First-principles data

| Formula | System | Theory | Remark | Ti 2p3/2 BE (vs. E$_F$, one-point calibration to experiment) [eV] |
|---|---|---|---|---|
| bare C54-TiSi2(001) | surface Ti atom (bonded to 6 Si, and to O of the adsorbate; level with the adsorbate-free surface's top heavy atom) beside reacted SOCl2 (split into S (on Si and Ti), O (on Si and Ti) and 2 × Cl (on Ti)), coverage 0.64 per nm² | PBEsol ΔSCF on r2SCAN+rVV10 geometries | its lab check passed, but had no case like this; the thin slab distorts; the surface is metastable, as it has a lower form; its calibration, in a metal, may not carry over; other products may be lower | 454.14 |
| clean TiN(100) slab | surface Ti atom (bonded to 5 N, and to Si of the adsorbate; level with the adsorbate-free surface's top heavy atom) beside reacted SiMe2Cl2 (split into C2H6ClSi (on Ti) and Cl (on Ti)), adsorbate coverage of 0.86 per nm² | PBEsol ΔSCF on r2SCAN+rVV10 geometries | its lab check passed, but had no case like this; its calibration, in a metal, may not carry over; other products may be lower | 454.71 |